magnesium telluride (space group P-3m1) by rev-vdW-DF2 → harmonic mean of the directional hole effective masses 0.378 m₀, Hill shear modulus 8.61 GPa, E_VRH 22.69 GPa, C11 47.60 GPa, C12 26.68 GPa
C3H6N10O3 (space group P1), under 2 GPa by rVV10 → harmonic mean of the directional hole effective masses 1.771 m₀
La2ScAlSe6 (space group Fm-3m) by PBEsol → harmonic mean of the directional hole effective masses 0.368 m₀
Cs2LiInCl6 (space group Fm-3m) by optPBE-vdW (remark: doubtful) → harmonic mean of the directional hole effective masses 1.497 m₀
KFeO3 (space group R-3) by SOGGA → harmonic mean of the directional hole effective masses 8.811 m₀, largest local magnetic moment (spin contribution) 2.141 Bohr magnetons
MgSn2Cl6 (space group C2/m) by TASK → harmonic mean of the directional hole effective masses 2.016 m₀
C8H12O4 (space group P-1), under 6 GPa by LDA → harmonic mean of the directional hole effective masses 1.978 m₀
Rb2LaInO4 (space group P2/m) by WC → harmonic mean of the directional hole effective masses 1.474 m₀
Cd2MoWO8 (space group I-4) by r²SCAN (remark: doubtful) → harmonic mean of the directional hole effective masses 2.631 m₀
KH2PO3Se (space group Cm) by r²SCAN (remark: doubtful) → harmonic mean of the directional hole effective masses 4.690 m₀
alpha-elemental nitrogen (space group Pa-3), under uniaxial strain of -1.2% in the [110] direction by rev-vdW-DF2 (remark: doubtful) → harmonic mean of the directional hole effective masses 7.152 m₀
SnGeSi4N8 (space group Pm), -1% uniaxial strain along [100] by PBEsol (remark: doubtful) → harmonic mean of the directional hole effective masses 1.501 m₀